First-principles data

1. Ta (space group Im-3m): PW91 (remark: doubtful: it includes the strain energy of another functional's geometry) relative energy vs. the P42/mnm polymorph -6.01 meV per atom
2. ZnO (space group P63/mmc): DFT (LDA) (remark: doubtful: it includes the strain energy of another functional's geometry) relative energy vs. the P42/mnm polymorph 261.9 meV per atom